DFT results

- amorphous In-Ga-Zn oxide (In:Ga:Zn = 4:1:1), O atom (bonded to 3 In and 1 Ga; 3.99 Å from the defect) at interstitial H (charge -1; as a hydroxyl; nearest metals In at 2.4 Å, In at 2.5 Å, In at 2.8 Å, In at 2.9 Å and In at 2.9 Å): LAK on r²SCAN geometries (remark: such values missed their lab check; a learned potential made the glass; it may ionize in a larger cell; metals trap two of the electrons, and in HSE06 such forms are almost never as stable as charge +1; includes a lasting rearrangement of the glass) ¹⁷O quadrupolar coupling constant C_Q 2.07 MHz
- In-Ga-Zn oxide (amorphous, 1:2:1 metal atomic ratio), O atom (neighbours Ga at 1.82 Å (which has 4 O), Zn at 1.99 Å (4 O), In at 2.16 Å (4 O); 3.06 Å from the defect) at an O vacancy (charge +1; the missing O was bonded to 1 In and 2 Ga; nearest metals Ga at 1.7 Å, In at 1.8 Å, Ga at 2.8 Å, Zn at 3.3 Å and Ga at 3.4 Å): HSE06 on r²SCAN geometries (remark: a learned potential made the glass; this form is never the stable one in HSE06) local s spin magnetization inside the PAW sphere 0.006 electrons, p-orbital spin population in the atom's PAW sphere 0.076 electrons
- gaseous dichlorodioxomolybdenum (MoO2Cl2), Mo atom (bonded to 2 O and 2 Cl), isolated molecule: PBEsol ΔSCF on r²SCAN+rVV10 geometries (remark: its lab check passed, but lacked some of these elements; its calibration, in a metal, may not carry over; functionals disagree widely; less sure for a transition metal in a compound) vacuum-referenced Mo 3d5/2 core-level binding energy calibrated against one experimental peak 239.14 eV
- Mg and Ta co-doped wurtzite GaN (4.17% and 2.08% of cation sites, respectively), stress-free, one quasi-random Ga45Mg2TaN48 cell, single domain: r²SCAN+rVV10 (remark: this method missed its lab check) piezoelectric coefficient d33 3.1 pm/V, piezoelectric coefficient d31 -1.5 pm/V, piezoelectric coefficient d15 -3.3 pm/V, d33,f (clamped film, along c) 2.28 pm/V
- amorphous TiO2 surface with an OH density of 4.1 nm⁻², reaction O-[C3H9Si]* + Ru(EtCp)2 → O-Ru(EtCp)* + [C3H9Si]EtCp (Ru(EtCp)2 = bis(ethylcyclopentadienyl)ruthenium) at a full inhibitor layer of (dimethylamino)trimethylsilane (bound by SiMe3(NMe2) + H* → SiC3H9* + C2H7N; 3.4 per nm²), 1.46 nm² cell: r²SCAN+rVV10 (remark: one patch of a glass that a learned potential made) Si–C distance between the reacting atoms in the transition state 1.99 Å, Ru–O distance between the reacting atoms in the transition state 2.26 Å, Si–O distance between the reacting atoms in the transition state 2.16 Å, reacting ruthenium–carbon distance at the transition state, shortest of 5 2.14 Å, longest reacting Ru–C distance at the TS (of 5) 2.74 Å
- amorphous In-Zn-O with In:Zn = 1:3, Zn atom (bonded to 4 O; 2.67 Å from the defect) at interstitial H (charge -1; as H on metal; nearest metals In at 2.0 Å, In at 2.1 Å, Zn at 2.4 Å, Zn at 2.6 Å and Zn at 2.7 Å): LAK on r²SCAN geometries (remark: such values missed their lab check; a learned potential made the glass; usually not the lowest form at this charge) electric quadrupole interaction constant C_Q(⁶⁷Zn) 23.2 MHz
- decomposition of adsorbed CNH2 to adsorbed NH2 and adsorbed atomic carbon on the Ni(111) surface: harmonic transition-state theory on rev-vdW-DF2 (remark: this method missed its lab check on barriers) log10 of the rate constant of the forward reaction in s⁻¹ at 200 °C -7.2, log10 of the rate constant of the forward reaction in s⁻¹ at 300 °C -3.8, log10 of the rate constant of the forward reaction in s⁻¹ at 400 °C -1.4, log10 of the backward rate constant in site⁻¹ s⁻¹ at 300 °C and unit coverages 2.9
- Mo adatom on freestanding monolayer 2H-MoS2 under 4% biaxial tensile strain: dielectric-dependent range-separated hybrid r²SCAN (remark: depends on the cell's size; the same atoms are lower as another defect; such values missed their lab check) (0/1+) donor level above the valence band 1.03 eV, (0/1+) donor level below the conduction band 0.73 eV, vacuum-referenced (+1/0) charge transition level -5.33 eV, (1−/0) acceptor level above the valence band 1.40 eV, (1−/0) acceptor level below the conduction band 0.36 eV, vacuum-referenced (0/-1) charge transition level -4.96 eV
- underdense amorphous InGaZnO4 of density 5.53 g/cm³, Zn atom (bonded to 4 O; 3.51 Å from the defect) at an O vacancy (charge 0; the missing O was bonded to 1 In, 1 Ga and 1 Zn; nearest metals Zn at 1.4 Å, Ga at 1.7 Å, In at 1.9 Å, Zn at 2.8 Å and Zn at 3.4 Å): DFT (r2SCAN) (remark: not checked against measurements; a learned potential made the glass; with the core hole its sign may differ) initial-state zinc 1s core-electron binding energy minus its mean value in the film without defects 0.31 eV, Zn 1s binding energy shift without final-state effects, relative to the same atom in the absence of the defect -0.12 eV
- 4H-SiC, iron substitutional on silicon, 4H polytype, hexagonal (h) Si site, neutral, 1e20 defects/cm³: r²SCAN + T-matrix and Boltzmann transport (remark: this method missed its lab check) mean phonon-defect scattering rate at 2 THz (force-constant perturbation only) 0.040 ns⁻¹, mean phonon-defect scattering rate at 3 THz (force-constant perturbation only) 0.21 ns⁻¹, mean phonon-defect scattering rate at 4 THz (force-constant perturbation only) 0.66 ns⁻¹, mean phonon-defect scattering rate at 6 THz (force-constant perturbation only) 3.5 ns⁻¹, mean phonon-defect scattering rate at 8 THz (force-constant perturbation only) 19 ns⁻¹, mean phonon-defect scattering rate at 12 THz (force-constant perturbation only) 34 ns⁻¹
- Ir in Fm-3m, No. 225, randomly distributed N interstitials, 2.9 per 100 lattice sites: DFT-PBEsol ρ 22.2 g/cm³, ΔV/V0 vs. the defect-free crystal with equal site count (uncertainty ≥ 0.5 percentage points) 2.1 %
- a free-standing (011) film of 12 cation layers cut from polar orthorhombic (Pca21) ZrO2, polar axis c, with 1 × (OH⁻ added on the positive face and H⁺ added on the negative face) per 38 Å² cell: r²SCAN+rVV10 (remark: not checked against measurements) surface energy σ (mean of both faces, relative to the crystal and free H2O at 0 K) 1.34 J/m^2, ΔE vs. bulk m-phase (P21/c) and free H2O at 0 K 299.1 meV per cation, relative energy of the parent bulk polymorph, referenced to bulk monoclinic P21/c 34.8 meV per cation
- gas-phase dissociation MoEtCl → MoCl + C2H5: CCSD(T)//ωB97X-D3(BJ) (remark: not checked against measurements) bond dissociation energy D_0 2.56 eV
- two-atom system of uncharged Na and Lu in free space, lowest electronic state found, relative to the separate atoms: scalar-relativistic LDA (remark: not checked against measurements) interaction potential at an internuclear distance of 0.6 Å 613.1 eV, interaction potential at an internuclear distance of 0.7 Å 349.3 eV, interaction potential at an internuclear distance of 0.8 Å 210.6 eV, interaction potential at an internuclear distance of 0.9 Å 133.8 eV, interaction potential at an internuclear distance of 1 Å 88.13 eV, interaction potential at an internuclear distance of 1.1 Å 58.92 eV
- HfO2 in Pca21, Si on Hf's site, charge -1, spin 1/2, about C1 symmetry, nucleus: O with 3 Hf at 2.07 to 2.19 Å, 2.55 Å from the atom with the most spin: PBEsol on HSE06 geometries (remark: the electron may be partly the host's own) ¹⁷O Fermi contact term -23.0 MHz, b(¹⁷O) in A∥ = a + 2b -3.25 MHz, ¹⁷O quadrupole coupling constant 1.18 MHz, atomic spin population (Voronoi partitioning) 0.035 electrons
- conversion of adsorbed MoO2I2 and adsorbed silicon into adsorbed MoO2I and adsorbed SiI on Mo(110): RPBE//rev-vdW-DF2 (remark: this method puts whole depositions too far uphill; a bond is so stretched that an adsorbate may be little more than its pieces) ΔEr (each adsorbed species calculated separately) 0.53 eV